First-principles data

When the second intermediate in the aqueous cleavage of the Si-Si bond of Si(OH)-Si under the dimer of a nine-atom cage cut from Si(100) and capped with H (a cluster model of silicon) by HF2⁻ (3 further explicit waters, etchant at 1 mol/L, associative path; at this point: with the bond broken and a new group on the center) is calculated with B3LYP-D4/C-PCM, the Si-Si distance (bond to the leaving group) is 3.957 Å, the Si-F distance (new bond) is 1.639 Å and the angle between the new bond and the bond to the leaving group is 154 degrees.
When an intermediate in the gas-phase exchange of ligands between TaI5 and AlCl3 to give TaClI4 and AlCl2I (singlet, with both the old and the new bonds) is calculated with r²SCAN-D4//ωB97X-D3(BJ) (remark: not checked against measurements), the enthalpy at 298 K relative to the separated reactants is -79.7 kJ/mol.
When MoCl5 adsorbed on a full inhibitor layer of acetylacetone (enol) (bound by Hacac → C5H7O2* + H*; 2.6 per nm²) on bare C54-TiSi2(001) (1.57 nm² cell) is calculated with transition-state theory on optB88-vdW//r²SCAN+rVV10 (remark: not checked against measurements; each molecule is taken to wait as the bound ion; the adsorbed precursor is ionized, so this holds only at about one per cell; the slab has a lower form; with estimated vibrations), the Arrhenius activation energy of molecular desorption (400 °C) is 2.03 eV, the log10 of the rate constant of molecular desorption in s⁻¹ (250 °C) is -2.7, the log10 of the rate constant of molecular desorption in s⁻¹ (400 °C) is 1.7 and the log10 of the rate constant of molecular desorption in s⁻¹ (550 °C) is 4.4.
When the elementary step Al(CH3)* → Al* + CH3* on the (110) surface of molybdenum is calculated with harmonic transition-state theory on rev-vdW-DF2 (remark: this method missed its lab check on barriers; the saddle is mainly another motion than the bond's breaking), the log10 of the forward rate constant in s⁻¹ (200 °C) is 4.5, the log10 of the forward rate constant in s⁻¹ (300 °C) is 5.7, the log10 of the forward rate constant in s⁻¹ (400 °C) is 6.5 and the log10 of the backward rate constant in s⁻¹ (300 °C, per site at unit coverages) is 6.1.
We ran r²SCAN-D4//ωB97X-D3(BJ) on the gas-phase ion-pair formation e⁻ + BiMe → Bi⁺ + CH3⁻ + e⁻ (remark: not checked against measurements; an atom's spin-orbit lowering may be too small) and found that its thermochemical threshold energy at 0 K is 9.27 eV.
When substitutional As at the Co site 1.9 Å below the Co/Si-terminated CoSi2(110) surface is calculated with BEEF-vdW on rescaled rev-vdW-DF2 geometries (remark: the same calculation in rev-vdW-DF2 missed its lab check on pure metals; metastable, as a structure with a displaced host atom lies lower), the substitution energy (As taken from gaseous AsH3 minus 3/2 H2, Co returned to ferromagnetic solid Co) is 1.57 eV and the segregation energy (from the like site 3.8 Å deep, negative if this site is favored) is -0.15 eV.
We ran ωB97M-V//ωB97X-D3(BJ) on gaseous P(vinyl) (name: vinylphosphorus) and found that its P 3p share of the extra electron's orbital in the rearranged anion is 73 %, its C 2p share of the extra electron's orbital in the rearranged anion is 26 % and its root-mean-square radius of the extra electron's orbital in the rearranged anion is 2.0 Å.
When HfRuSb [F-43m] (r2SCAN structure) is calculated with PBEsol + Boltzmann transport with a constant relaxation time (remark: the same calculation in r2SCAN missed its lab check on Hall coefficients for a constant mean free path), the ordinary weak-field Hall coefficient at 295 K (negative if electron-like) is 2.50 ×10⁻¹⁰ m³/C.
When an In atom (neighbours O at 2.01, 2.06, 2.14, 2.26, 2.36 and 2.51 Å; nearest metal Ga at 3.01 Å; 5.23 Å from the defect) at an O vacancy (charge +1; the missing O was bonded to 2 Ga and 1 Zn; nearest metals Ga at 1.8 Å, Ga at 2.0 Å, Zn at 2.5 Å, Zn at 3.1 Å and In at 3.3 Å) in a-InGaZnO4 (cooling rate 270 K/ps) is calculated with LAK on r²SCAN geometries (remark: not checked against measurements; a learned potential made the glass; the isotropic part lacks core polarization; this form is never the stable one in HSE06), the isotropic ¹¹⁵In hyperfine coupling is 32.0 MHz, the principal ¹¹⁵In hyperfine value (smallest in size) is 30.9 MHz, the principal ¹¹⁵In hyperfine value (middle in size) is 31.2 MHz and the principal ¹¹⁵In hyperfine value (largest in size) is 33.9 MHz.
When the gas-phase dissociative electron attachment e⁻ + RhCp(CO)(PH3) → Rh(CO)(PH3)⁻ + Cp is calculated with PBE0-D3(BJ)//ωB97X-D3(BJ) (remark: not checked against measurements), the thermochemical threshold energy at 0 K is 2.19 eV.
We ran rev-vdW-DF2 on a (201)-oriented surface of TiSi (titanium monosilicide) [Pnma] (outer planes as cut: Si/TiSi/Ti/Ti at depths of 0.0/0.6/1.2/1.3 Å, axes: 6.5 × 3.6 × 5.0 Å) (remark: not checked against measurements) and found that its work function is 4.54 eV.
When an Al atom (bonded to 3 O at 1.74 to 1.78 Å and 1 Pt at 2.45 Å; 2.1 Å into the amorphous Al2O3 from the electrode's outer plane) in a stack of amorphous Al2O3 MIM capacitor with Pt(111) electrodes is calculated with LAK ΔSCF on r²SCAN geometries (remark: atoms' shifts narrowly missed their lab check; one small model of the interface; the shift's zero is unsure by a few tenths of an eV; the frozen core made Al's shifts 12% off in test molecules), the core-level Al 2p binding-energy shift (relative to the mean line 3 to 5.5 Å from the metal in the amorphous Al2O3) is -1.11 eV.
We ran r²SCAN-D4/SMD//B3LYP-D4 with no outer waters on the aqueous conversion of [Cu(OH)(H2O)5]⁺ (octahedral, doublet) to [Cu(OH)(H2O)3]⁺ (square planar, doublet) (balanced by liquid water) (remark: not checked against measurements) and found that its standard Gibbs energy change at 25 °C is 15.1 kJ/mol.
When the reaction O-[C3H9Si]* + SiH2I2 → O-SiH2I* + [C3H9Si]I at a full inhibitor layer of (dimethylamino)trimethylsilane (bound by SiMe3(NMe2) + H* → SiC3H9* + C2H7N; 0.7 per nm²) on methylated a-SiO2 representing SiOCH, with surface densities of 2.8 nm⁻² for Si-CH3 and 1.4 nm⁻² for OH (1.45 nm² cell) is calculated with r²SCAN+rVV10 (remark: one patch of a glass that a learned potential made; the slab may have a lower form), the Bader charge of the reacting O atom at the transition state is -1.66 e and the Bader charge of the reacting I atom at the transition state is -0.48 e.
When an Al(Sn) center in rutile tin dioxide (charge 0, spin 1/2, about C2v symmetry, nucleus: Sn with 6 O at 2.06 to 2.09 Å, 4.86 Å from the atom with the most spin, mean of 4 alike) is calculated with DD-PBE0 on HSE06 geometries, the net spin on the atom (in its Voronoi cell) is 0.000 electrons.
We ran LDA on zinc blende AlN with Er on 16.7% of the cation sites (stress-free, one quasi-random Al40Er8N48 cell) (remark: not checked against measurements) and found that its energy relative to the wurtzite phase is 74.5 meV per formula unit.